crystal	symmetry	functional	enthalpy of formation [eV per atom]
CrCoB	Pnma	DFT (PBEsol)	-0.40
Sc5As2	Cmcm	DFT (r2SCAN)	-0.91